Simulation summary

* Ag$_{2}$Cs$_{5}$Cl$_{4}$ (I4/mmm): r2SCAN lowest principal plasma energy 0.02 eV, solar absorptivity of a planar surface 73 %, LSPR quality factor −ε′/ε″ (λ = 633 nm) 0.00, spectral reflectance at 633 nm 20 %, T$_{vis}$ (daylight, 10 nm thick film) 92 %
* ScCa$_{2}$LiO$_{4}$ (C2): r2SCAN total magnetic moment per atom 0.00 μB/atom